Computed values

We ran r2SCAN+U on sillenite Bi₂₅FeO₄₀ in P23 and found that its electron DOS effective mass is 6.0 m_e, its electron effective density of states (Nc) at 300 K is 3.7e+20 cm⁻³, its energy of the next same-spin conduction band above the lowest conduction band is 1.34 eV, its energy of the opposite-spin conduction band minimum above the CBM is 0.00 eV, its hole mass is 10 m_e and its hole DOS mass m_dh is 5.6 m_e. We ran hybrid DFT (HSE06) on CuNiCrO₄ in Imma and found that its computed electronic band gap is 0.00 eV. When Mg₂FeNb₂O₈ in C2/c is calculated with r2SCAN+U, the electron effective mass at 28° from the normal to the ab plane is 2.2 m_e, the conduction-band effective mass at 13° from [10−1] is 2.9 m_e and the effective mass of electrons along the crystallographic b axis is 11 m_e. We ran DFT (r2SCAN) on PdAu₂Zn₈ in Imm2 and found that its unscreened intraband plasma energy is 6.51 eV, its unscreened plasma energy (minimum over polarisation directions) is 5.34 eV, its lowest plasmon energy is 12.45 eV, its plasmonic FOM (−Re ε/Im ε) at 633 nm is 0.64, its total solar absorptance of an opaque surface is 24 % and its visible light transmittance of a 10 nm film is 18 %.